{"formula": "Cu₂AgFrSe₂", "sg": "C2/m, No. 12", "case": "-1% biaxial strain in the (010) plane", "xc": "r²SCAN+D3(BJ)", "energy relative to the unstrained structure [meV atom⁻¹]": 0.707, "average in-plane normal stress (+ tensile, − compressive) [GPa]": -0.381}
{"formula": "VZn₂AcN₄", "sg": "I4̄2m, No. 121", "case": "+2% uniaxial strain along [001], other dimensions held", "xc": "r2SCAN", "energy relative to the unstrained structure [meV atom⁻¹]": 2.286, "σ_uniaxial (tensile > 0) [GPa]": 2.688}
{"formula": "beta-gallium(II) selenide", "sg": "P6₃/mmc, No. 194", "case": "+1% biaxial strain in the (10-10) plane", "xc": "r²SCAN+D3(BJ)", "energy relative to the unstrained structure [meV atom⁻¹]": 1.052, "average in-plane normal stress (+ tensile, − compressive) [GPa]": 0.671}
{"formula": "Sc₂TeSe₃", "sg": "P1, No. 1", "case": "-1.5% biaxial strain in the (010) plane", "xc": "r2SCAN", "energy relative to the unstrained structure [meV atom⁻¹]": 2.687, "average in-plane normal stress (+ tensile, − compressive) [GPa]": -1.118}
{"formula": "thortveitite (scandium disilicate)", "case": "-3% biaxial strain in the (100) plane", "xc": "r²SCAN+D3(BJ)-ATM", "energy relative to the unstrained structure [meV atom⁻¹]": 17.04, "average in-plane normal stress (+ tensile, − compressive) [GPa]": -8.019}
{"formula": "BiLiRb₂", "sg": "Cmcm, No. 63", "case": "+2% biaxial strain in the (001) plane", "xc": "vdW-DF-C09", "energy relative to the unstrained structure [meV atom⁻¹]": 2.754, "average in-plane normal stress (+ tensile, − compressive) [GPa]": 0.543}
{"formula": "PbZr₃Ba₄O₁₂", "sg": "Im3̄m, No. 229", "case": "+1.6% uniaxial strain along [111], other dimensions held", "xc": "r²SCAN+rVV10", "energy relative to the unstrained structure [meV atom⁻¹]": 3.160, "σ_uniaxial (tensile > 0) [GPa]": 4.182}
{"formula": "Cd₂I₃Cl₃", "sg": "C2, No. 5", "case": "+1% biaxial strain in the (001) plane", "xc": "PET-OMAD-S (machine-learned potential)", "energy relative to the unstrained structure [meV atom⁻¹]": 0.172, "average in-plane normal stress (+ tensile, − compressive) [GPa]": 0.062}